Formula, System, Method, Remark, "Mean ICOHP of the intact Si–Si back bonds before modification, for surface Si bonded to 1 H of the added atoms [eV]", "⟨ICOHP⟩ of intact Si–Si backbonds, after modification, surface Si with 1 added H [eV]"
H-terminated Si(111) (one H per top Si atom) with 5.2 H per nm² additionally adsorbed, 1.15 nm² supercell, r2SCAN+rVV10, "a rebuilt layer, which a real surface needn't reach; from a provisional projection", -5.54, -5.60